With rVV10, we obtain for NiSb$_2$Se$_6$ (space group C2/m) a DOS near E$_F$ (about ±0.2 eV) of 0.477 states/eV per atom.